Calculated properties

We ran HSE06 on Cl2 K1 Rb1 in #225 and found that its lattice parameter a is 7.791 angstrom, its crystal density is 2.745 g/cm3, its mean nearest-neighbor separation is 3.374 angstrom and its shortest nearest-neighbor distance is 3.374 angstrom. In experiments on K0.5Rb0.5Cl (alloy, rock salt, Fm-3m), the density is 2.434 g/cm³ (300 K, X-ray density).